DFT results

With DD-RSH-CAM, we obtain for a Pb(Al) center in cubic AlGa₃P₄ (P4̄3m, no. 215) (an ordered alloy) (remark: this method missed its lab check on levels) an emission FWHM at 300 K for hole capture in charge state 0 of 0.27 eV.